Calculated properties

r2SCAN run on Ba4CaBi2O2 (space group P4/mmm) finished: conduction-band effective mass = 0.14 m_0
r2SCAN+D3(BJ) run on Mo2O2Br7Cl (space group P1) finished: conduction-band effective mass = 0.94 m_0
MS0 run on Tl2SnCd2Te4 (space group C2/m) (remark: doubtful) finished: conduction-band effective mass = 0.17 m_0
PBEsol run on Pb3ZrTi2O9 (space group P4mm) (remark: doubtful: it relaxed to a cell whose proportions differ from the given one's by over 8%) finished: conduction-band effective mass = 0.82 m_0
EV93 run on HgCd3S2Se2 (space group P3m1) finished: conduction-band effective mass = 0.10 m_0
PBEsol+SOC run on GaAuTi (space group F-43m) finished: conduction-band effective mass = 0.65 m_0
N12 run on Pb3SnSTe3 (space group Pmm2) (remark: doubtful: the gap is so narrow that the bands may be inverted) finished: conduction-band effective mass = 0.65 m_0
SCAN+rVV10 run on ZnRbSbI6 (space group P312) finished: conduction-band effective mass = 1.23 m_0